Simulation summary

Cl7FeMn2 [P1] / r2SCAN+rVV10 / energy separation between spin-up and spin-down conduction band minima: 2.20 eV
CrF2 (chromium(II) fluoride) [P21/c] / r2SCAN+U / energy separation between spin-up and spin-down conduction band minima: 0.65 eV
orthorhombic vanadium(III) phosphate [Cmcm] / r2SCAN+rVV10 / energy separation between spin-up and spin-down conduction band minima: 0.00 eV
Ba2IrNiO6 [R-3m] / r2SCAN meta-GGA / energy separation between spin-up and spin-down conduction band minima: 0.36 eV
CrF6Fe [P42nm] / r2SCAN+rVV10 / energy separation between spin-up and spin-down conduction band minima: 2.64 eV
inverse spinel NiFe2O4 [Imma] / r2SCAN meta-GGA / energy separation between spin-up and spin-down conduction band minima: 0.92 eV
V3F8 [C2/m] / r2SCAN+U / energy separation between spin-up and spin-down conduction band minima: 1.92 eV
KCrSe2 [R-3m] / r2SCAN meta-GGA / energy separation between spin-up and spin-down conduction band minima: 0.73 eV